{"compound": "amorphous InGaZnO4", "system": "Zn atom (bonded to 4 O; 3.46 Å from the defect) at an O vacancy holding one H (charge -1; as H on metal; the missing O was bonded to 3 In and 1 Ga; nearest metals In at 1.6 Å, In at 1.8 Å, In at 2.2 Å, Zn at 3.5 Å and Ga at 3.6 Å)", "method": "r²SCAN", "remark": "not checked against measurements; a learned potential made the glass; metals trap two of the electrons, and in HSE06 such forms are almost never as stable as charge +1; without the cell's charged background, about 0.2 eV higher per unit of positive charge; with the core hole its sign may differ", "Zn 1s binding energy shift without final-state effects, relative to the Zn average in the defect-free film [eV]": 0.09, "initial-state Zn 1s core-level binding energy shift relative to the same atom in the defect-free structure [eV]": 0.08}
{"compound": "Mo substituting for one Pt atom in the first layer of the Pt(111) surface", "method": "rev-vdW-DF2", "Mo z-coordinate relative to the top atoms of the clean slab (positive towards vacuum) [angstrom]": -0.18, "off-centre displacement of the molybdenum atom [angstrom]": 0.18, "Mo–Pt nearest-neighbour distance [angstrom]": 2.63, "Mo Bader charge [e]": 1.16, "max. host atom displacement [angstrom]": 0.07}
{"compound": "Si dangling bond with three Si back-bonds near the SiO2/Si0.75Ge0.25(001) interface, the Si0.75Ge0.25 strained to Si", "system": "0.8 Å into the Si0.75Ge0.25 from interface 2, total charge -1, reaction: Si-H + H in a bond of the channel → bare Si + H2", "method": "r²SCAN", "remark": "one path at one site in one model; the bonds that change differ from those named; the reactants have a lower arrangement; the same calculation in HSE06 missed its lab check", "activation barrier in the forward direction [eV]": 0.80}
{"compound": "gas-phase reaction BiH2I → BiH + HI", "method": "r2SCAN-D4//ωB97M-V", "remark": "not checked against measurements; the products need a change of spin", "one-step activation enthalpy at 298 K [kJ/mol]": 119.4}
{"compound": "(101) symmetric tilt boundary with tilt axis [010] in C11b MoSi2", "method": "r²SCAN", "remark": "not checked against measurements", "γGB [J m-2]": 0.573, "V_exc per unit area [angstrom]": 0.07}
{"compound": "amorphous indium gallium zinc oxide with an atomic ratio of In:Ga:Zn = 10:1:1", "system": "O atom (bonded to 3 In and 1 Zn; 3.14 Å from the defect) at an O vacancy (charge 0; the missing O was bonded to 4 In; nearest metals In at 2.0 Å, In at 2.0 Å, In at 2.5 Å, In at 3.0 Å and Zn at 3.4 Å)", "method": "r²SCAN", "remark": "such values missed their lab check; a learned potential made the glass; it may ionize in a larger cell", "¹⁷O NMR quadrupolar coupling parameter C_Q [MHz]": 2.11, "quadrupolar asymmetry": 0.42}
{"compound": "monoclinic ZrO2", "space_group": "P21/c", "system": "Cl on O's site next to interstitial O, in its lowest form at each charge", "method": "HSE", "remark": "the supercell may bias an open shell's anisotropy; not checked against measurements", "change in charged-state formation energy at EF = VBM, q = -2, hydrostatic ΔV/V = -1.5% [meV]": 196, "change in charged-state formation energy at EF = VBM, q = -2, hydrostatic ΔV/V = +1.5% [meV]": -153, "formation energy at -2% (001) biaxial strain relative to the unstrained crystal, charge state -2, Fermi level at the valence band maximum [meV]": 531, "formation energy at +2% (001) biaxial strain relative to the unstrained crystal, charge state -2, Fermi level at the valence band maximum [meV]": -316, "formation energy relative to the unstrained crystal at -1% strain under [100] uniaxial stress, charge -2, Fermi energy at the valence band edge [meV]": 62, "formation energy relative to the unstrained crystal at +1% strain under [100] uniaxial stress, charge -2, Fermi energy at the valence band edge [meV]": -52}
{"compound": "amorphous indium gallium zinc oxide (In:Ga:Zn = 2:1:1 in atomic ratio) with interstitial oxygen", "system": "at a site where it rests at charge 0 as a peroxide ion, with O bonded to In at 2.25 Å, In at 2.38 Å, In at 2.43 Å, and O bonded to In at 2.27 Å, Ga at 2.34 Å, In at 2.47 Å", "method": "DD-PBE0", "remark": "a learned potential made the glass; not checked against measurements, and a related check on crystals missed; a single hole may be bound too weakly; one site in one model; includes a lasting rearrangement of the glass", "(0/−1) acceptor level below the conduction band [eV]": 0.90, "(−1/−2) double acceptor level below the conduction band [eV]": 1.38, "(0/−1) acceptor level above the valence band [eV]": 2.30, "(−1/−2) double acceptor level above the valence band [eV]": 1.83}
{"compound": "isolated neutral Ar–Ti diatomic system", "system": "lowest state found, referenced to the free atoms", "method": "scalar-relativistic MP2", "remark": "not checked against measurements", "interaction energy at a separation of 0.5 Å [eV]": 861.5, "interaction energy at a separation of 0.7 Å [eV]": 322.5, "interaction energy at a separation of 0.8 Å [eV]": 197.3, "interaction energy at a separation of 0.9 Å [eV]": 122.7, "interaction energy at a separation of 1 Å [eV]": 81.24, "interaction energy at a separation of 1.1 Å [eV]": 57.49}
{"compound": "BN", "space_group": "F-43m", "system": "point defect C_B, charge 0, spin 1/2, about C3v symmetry, nucleus: N with 3 B at 1.49 Å, 2.04 Å from the atom with the most spin", "method": "HSE", "remark": "this charge is never the stable one", "p contribution to the site's PAW-sphere spin magnetisation [electrons]": 0.135}
{"compound": "TiO2:Pb (rutile, 1 Pb_Ti + 1 V_O in 8 f.u.)", "system": "most stable configuration found, cell and ions fully relaxed, Cm symmetry, ideal rutile axes (a ≤ b)", "method": "r2SCAN+rVV10", "remark": "not checked against measurements; the rutile cell is partly reconstructed", "a [angstrom]": 4.668, "b-axis lattice constant [angstrom]": 4.668, "length of lattice vector c [angstrom]": 2.975, "formula unit volume Vfu [Å3]": 32.37, "maximum lattice angle deviation from 90° [degrees]": 2.7}
{"compound": "Ir(111) slab with a p(2×2) array of O adatoms in threefold fcc positions (¼ monolayer)", "system": "I atom (bonded to Hf, and to 2 Ir of the surface; one of 2 alike) of intact adsorbed HfI4, at a coverage of 0.98/nm²", "method": "RPBE ΔSCF on r2SCAN+rVV10 geometries", "remark": "not checked against measurements; partly dissociated, with a bond stretched by over 18%; at best metastable, as a reacted form is lower; a bond of the surface opens", "I 3d5/2 binding energy shift relative to I bonded to Hf in gas-phase HfI4 (work function of the adsorbate-free surface added) [eV]": -1.26}
{"compound": "vacant O site near the boundary between non-crystalline HfO2 and non-crystalline In2O3", "system": "1.0 Å into the amorphous HfO2 from interface 1, total charge +2, reaction: among the atoms of H in the O vacancy + H on a nearby anion, a step that breaks In-H, Hf-H and O-H and forms In-H, Hf-H and O-H", "method": "HISS + transition-state theory with a kT/h prefactor", "remark": "one path at one site in one model; a more direct path may be much lower; not checked against measurements", "log10 of the ZPE-corrected forward rate constant in s⁻¹ at 125 °C": -9.3, "log10 of the ZPE-corrected forward rate constant in s⁻¹ at 400 °C": 0.0, "log10 k_−1 (k_−1 in s⁻¹, reverse step, ZPE-corrected) at 125 °C": -9.3, "log10 k_−1 (k_−1 in s⁻¹, reverse step, ZPE-corrected) at 400 °C": 0.0}
{"compound": "Sc-rich antiphase boundary on (1 0 1) with displacement vector 1/2[1 -1 0] in L12 Al3Sc", "method": "LAK + Landauer transport", "remark": "the same calculation in r2SCAN missed its lab check on pure metals' clean boundaries", "RA product [fΩ m²]": 1.31, "⟨R⟩, average electron reflection probability [%]": 42.9, "Landauer–Büttiker conductance per unit area [×10¹⁵ S/m²]": 0.3261}
{"compound": "amorphous HfO2 with 6.7 OH per nm²", "system": "reaction O-H* + Ru(tmm)(CO)3 → O-Ru(CO)3(tmm·H)* (Ru(tmm)(CO)3 = tricarbonyl(trimethylenemethane)ruthenium) at a full inhibitor layer of butanethiol (bound by BuSH + OH* → C4H9S* + H2O; 3.3 per nm²), 1.19 nm² cell, gas at 10 Pa", "method": "transition-state theory on ωB97M-V//r2SCAN+rVV10", "remark": "not checked against measurements; from a constrained structure, not a true saddle; one patch of a glass that a learned potential made; the true top may be higher; with estimated vibrations", "log10 of the rate constant from the adsorbed state in s⁻¹ at 250 °C": -13.9}
{"compound": "Cu", "space_group": "Fm-3m", "system": "randomly placed interstitial O atoms, 12.0 per 100 lattice sites, atoms at rest, averaged over directions", "method": "r2SCAN + Kubo-Greenwood on PBEsol geometries", "remark": "not checked against measurements", "ρ0 [μΩ cm]": 96.7, "concentration-normalised residual resistivity of the defects [μΩ cm per % of sites]": 8.0}
{"compound": "reaction Rh(MeCp)(chd)* + O* → Rh(cyclo[CH2CHCHCHCHCH])(MeCp)* + OH* on Rh(211)", "system": "chd: 1,3-cyclohexadiene", "method": "RPBE//rev-vdW-DF2", "remark": "this method puts whole depositions too far uphill; a bond is so stretched that an adsorbate may be little more than its pieces", "reaction energy for separately adsorbed reactants and products [eV]": -2.23}
{"compound": "BaTiO3 (perovskite, 8 f.u. cell, 1 Ge in place of Ti)", "system": "space group R3m, zero stress", "method": "GGA-PBEsol", "remark": "not checked against measurements", "lowest zone-center optical phonon frequency of the 40-atom cell without LO-TO splitting [cm⁻¹]": 93, "highest long-wavelength optical phonon frequency (40-atom cell, no longitudinal-transverse splitting) [cm⁻¹]": 767}
{"compound": "gas-phase insertion Ni(tmeda)Cl2 + SiH2 → Ni(SiH2Cl)(tmeda)Cl", "system": "tmeda: tetramethylethylenediamine", "method": "ωB97M-V//ωB97X-D3(BJ)", "remark": "this method missed its lab check on transition metals' reaction enthalpies", "H(products) − H(reactants) at 298 K [kJ/mol]": -199.3, "ΔG_rxn (100 °C, 1 bar) [kJ/mol]": -131.2, "ΔG_rxn (200 °C, 1 bar) [kJ/mol]": -112.8, "ΔG_rxn (300 °C, 1 bar) [kJ/mol]": -94.5, "ΔG_rxn (400 °C, 1 bar) [kJ/mol]": -76.3}
{"compound": "amorphous indium gallium zinc oxide with an atomic ratio of In:Ga:Zn = 1:1:2", "system": "O atom (bonded to 2 Ga and 1 Zn; 2.77 Å from the defect) at interstitial H (charge -1; as H on metal; nearest metals Zn at 1.7 Å, In at 1.9 Å, Zn at 2.7 Å, Ga at 2.9 Å and Zn at 3.4 Å)", "method": "r²SCAN", "remark": "such values missed their lab check; a learned potential made the glass; usually not the lowest form at this charge; includes a lasting rearrangement of the glass", "¹⁷O NMR quadrupolar coupling parameter C_Q [MHz]": 5.78, "quadrupolar asymmetry": 0.51}
{"compound": "Ru(dmpd)2 adsorbed on Ru(0001) precovered with 10.1 H per nm²", "system": "1.59 nm² cell, dmpd: 2,4-dimethylpentadienyl", "method": "rev-vdW-DF2", "remark": "this method missed its lab check on clean surfaces; the search may have missed a lower arrangement of the layer", "adsorption energy (negative values indicate binding) [eV]": -0.70, "change in E_ads with respect to the pristine surface (positive = less strongly bound) [eV]": 0.41}
{"compound": "ZB GaAs", "system": "point defect Au_Ga, defects of charge -2 at 1 × 10²⁰ cm⁻³, no scattering by free electrons or holes", "method": "r2SCAN + T-matrix and Boltzmann transport", "remark": "this method missed its lab check on dopants that give free carriers; the defect's scattering is probably a little low", "reduction in lattice thermal conductivity at 300 K [%]": 50, "defect-induced thermal resistivity at 300 K [m K/kW]": 23}
{"compound": "amorphous In-Ga-O with In:Ga = 2:1", "system": "In atom (bonded to 6 O; to 7 O without the defect; 2.65 Å from the defect) at interstitial H (charge -1; as a hydroxyl; nearest metals Ga at 2.4 Å, In at 2.6 Å, In at 2.6 Å, Ga at 2.8 Å and In at 2.9 Å)", "method": "HSE06 on r2SCAN geometries", "remark": "such values missed their lab check, which had only other elements; a learned potential made the glass; metals trap two of the electrons, and in HSE06 such forms are almost never as stable as charge +1", "C_Q (e²qQ/h) of ¹¹⁵In [MHz]": 230}
{"compound": "polar orthorhombic (Pca21) HfO2 with Ti on 6.25% of the cation sites", "system": "(111) layer under equibiaxial strain of +1%, one Hf30Ti2O64 special quasi-random cell, domain-wall-free polarization reversal through the tetragonal phase", "method": "GGA-PBEsol", "remark": "the same calculation in r2SCAN+rVV10 missed its lab check; the tetragonal structure is distorted; real films switch at far lower fields", "theoretical intrinsic coercivity from the steepest slope of the polarization-reversal path, forward [MV/cm]": 14.1, "intrinsic Ec from the steepest slope of the path (backward) [MV/cm]": 21.5}
{"compound": "bare W(110)", "system": "C atom (in C2H5O; bonded to 2 H, O and C) of reacted Si(OEt)4 (split into C6H15O3Si (on W) and C2H5O (on W)), coverage 0.88 per nm²", "method": "r2SCAN on r2SCAN+rVV10 geometries", "remark": "other products may be lower", "Bader charge on C in the ground state [e]": 0.53, "Bader charge on C in the core-hole state, including the charge of the hole [e]": -0.55, "extra electrons in the adsorbate's Bader volumes with the core hole relative to the ground state (overestimate of charge transfer)": 0.54}
{"compound": "amorphous In2O3", "system": "O atom (bonded to 3 In; 2.71 Å from the defect) at interstitial H (charge -1; as a hydroxyl; nearest metals In at 2.7 Å, In at 2.7 Å, In at 2.8 Å, In at 3.0 Å and In at 3.1 Å)", "method": "LAK on r2SCAN geometries", "remark": "such values missed their lab check; a learned potential made the glass; it may ionize in a larger cell; metals trap two of the electrons, and in HSE06 such forms are almost never as stable as charge +1", "¹⁷O NMR quadrupolar coupling parameter C_Q [MHz]": 4.02}
{"compound": "unsaturated bond on a Ga atom bonded to three N atoms, close to the interface of Al2O3 on Al0.25Ga0.75N(0001)", "system": "0.9 Å into the Al0.25Ga0.75N from interface 1, the Ga face, (0001), of Al0.25Ga0.75N against Al2O3, total charge 0, reaction: Ga-H + H2O → Ga-OH + H2", "method": "HISS", "remark": "one path at one site in one model; the products have a lower arrangement; not checked against measurements", "reverse reaction barrier [eV]": 0.94, "ΔE_rxn [eV]": -0.10}
{"compound": "H atom elimination from TaH4 upon gas-phase electron capture to leave the TaH3⁻ anion", "method": "ωB97M-V//ωB97X-D3(BJ)", "remark": "not checked against measurements", "reaction threshold energy from thermochemistry at 0 K [eV]": 2.20}
{"compound": "wurtzite Al0.75Sc0.25N with 8.33% Y on the cation sublattice", "system": "(0001) epitaxial film, -3% biaxial strain, alloy modeled by one Al32Sc12Y4N48 SQS, polarization reversal of 48 formula units along the lowest path found without constraints", "method": "r2SCAN+rVV10", "VTS per cation [Å3]": 23.12, "c/a ratio at the saddle point": 1.652, "calculated band-gap energy (at the transition state) [eV]": 3.47}
{"compound": "polar o-phase of Hf0.5Zr0.5O2 (space group Pca2_1) doped with Mo at 12.5% of cation sites and charge-balanced by vacancies on 6.25% of cation sites", "system": "fully relaxed, single Zr14Hf12Mo4O64 SQS", "method": "r²SCAN", "remark": "not checked against measurements; the polar phase is strongly distorted", "calculated band-gap energy (counting any defect levels) [eV]": 2.19}
{"compound": "O vacancy in the near-interface region of SiO2 on polar-face 4H-SiC", "system": "0.9 Å into the amorphous SiO2 from interface 1, the Si face, (0001), of 4H-SiC against SiO2, total charge 0, reaction: Si-Si + H2O → Si-OH + H-Si", "method": "HISS", "remark": "one path at one site in one model; the bonds that change differ from those named; an end point may not be fully relaxed; not checked against measurements", "ΔE_rxn [eV]": -0.48}
{"compound": "an intermediate of the gas-phase ligand exchange Cu(Me-amd) + AlH3 → CuH + AlH2(Me-amd)", "system": "singlet, with both the old and the new bonds; Me-amd: N,N'-dimethylacetamidinate", "method": "ωB97X-D3(BJ)", "entropy relative to the separated reactants at 298 K and 1 bar [J/(mol K)]": -170.6, "Cu–Al bond length (additional bond between the reactants) [angstrom]": 2.44, "MBO(Cu–Al) for the additional bond between reactants 1 and 2": 0.43, "Hirshfeld charge of the first reactant fragment [e]": 0.26}